Calculated properties

RPBE ΔSCF on r²SCAN+rVV10 geometries gives a surface Ni atom (bonded to 5 Si, and to Zn of the adsorbate; 0.1 Å below the adsorbate-free surface's top heavy atom) beside intact adsorbed ZnEt2 on NiSi(010) (clean surface, Pnma indexing, b = shortest axis) (coverage 0.44 per nm²) (remark: its lab check passed, but had no case like this; the thin slab distorts; the surface is metastable, as it has a lower form; its calibration, in a metal, may not carry over; at best metastable, as a reacted form is lower) a Ni 2p3/2 binding energy (referenced to the Fermi level, calibrated to one measured line) of 852.97 eV.